First-principles data

| formula | space group | system | functional | remark | result |
|---|---|---|---|---|---|
| ZrPtPdIn(1 1 0) surface | F-43m | 9.3 Å thick | HSE12+SOC | - | N(E) within ~0.2 eV of E_F 0.396 states/eV per atom |
| CaMnSb2 | P4/nmm | (101) surface, 7.9 Å film | HSE06 hybrid DFT | not the ground state | N(E) within ~0.2 eV of E_F 0.213 states/eV per atom; spin polarisation near the Fermi level 33.55 %; maximum local spin moment 3.679 Bohr magnetons |
| V2W(10-10) surface | P63/mmc | 4.2 Å thick | DFT-LDA | - | N(E) within ~0.2 eV of E_F 1.878 states/eV per atom |
| Ca2NiC2 | P-3m1 | - | HSE06 hybrid DFT | - | N(E) within ~0.2 eV of E_F 0.402 states/eV per atom |